Computed values

crystal & space group & system & theory & remark & result \\
\hline
quadruple perovskite Fe4Cu3CdO12 & - & - & GAM & - & N(E) within ~0.4 eV of EF 0.353 states/eV per atom; spin polarization near the Fermi level -4.73 %; maximum spin magnetic moment on a single atom 3.198 μB \\
V5BGe3 & P6_3/mcm & lead atom occupying a germanium lattice site, dopant: Pb, 16.7% & MGGAC & - & N(E) within ~0.4 eV of EF 0.717 states/eV per atom \\
W10GeSi5 & C2 & Al substituting for Si (next to 2 Ge and 8 W), 1 in 10 & DFT-r2SCAN & - & N(E) within ~0.4 eV of EF 0.507 states/eV per atom \\
Ti4O5 & I4/m & - & TPSS & - & N(E) within ~0.4 eV of EF 0.485 states/eV per atom \\
Mo4Al3 & I4/mmm & neutral molybdenum vacancy (next to 5 Al and 9 Mo), 35 atoms per supercell & r2SCAN+SOC & - & N(E) within ~0.4 eV of EF 0.460 states/eV per atom \\
Ta3Co & Pm-3n & gold atom occupying a cobalt lattice site, 1 of 8 replaced & DFT-HSE06 & - & N(E) within ~0.4 eV of EF 0.572 states/eV per atom \\
In2Sn2BiSb & P-4m2 & - & DFT (LDA) & doubtful & N(E) within ~0.4 eV of EF 0.312 states/eV per atom \\
Ti2FeIr2PdAl2 & P-4m2 & neutral Ti-on-Ir antisite (14-fold site), 32-atom cell & r2SCAN+rVV10 & doubtful & N(E) within ~0.4 eV of EF 0.423 states/eV per atom; spin polarization near the Fermi level 9.65 %; total magnetic moment per cell 3.768 μB; maximum spin magnetic moment on a single atom 1.974 μB \\
Fe2CrCSn & P4/mmm & Mn substituting for Cr, 16.7% Mn & BEEF-vdW & - & N(E) within ~0.4 eV of EF 0.841 states/eV per atom; spin polarization near the Fermi level -24.37 %; total magnetic moment per cell 22.06 μB; maximum spin magnetic moment on a single atom 1.620 μB \\
Ni5Al & P-62m & - & OFR2 & - & N(E) within ~0.4 eV of EF 1.341 states/eV per atom; spin polarization near the Fermi level -25.94 %; maximum spin magnetic moment on a single atom 0.262 μB \\
copper molybdate-III & P-1 & germanium atom occupying an oxygen lattice site (next to 2 Cu and 1 Mo), 1 of 16 replaced & LDA+U & not the ground state & N(E) within ~0.4 eV of EF 0.123 states/eV per atom; total magnetic moment per cell 0.002 μB; maximum spin magnetic moment on a single atom 0.008 μB \\
Ca4In3 & R-3 & neutral Ca vacancy (next to 8 Ca and 6 In), 28-atom cell & BLYP & - & N(E) within ~0.4 eV of EF 0.591 states/eV per atom \\